First-principles data

La2Ni4AuSb3 [P-4m2], neutral Ni vacancy (site 1 of 3), 30-atom cell, from the pure elements
functional: MACE-MPA-0 (machine-learned potential)
defect formation enthalpy ΔHf: 0.4 eV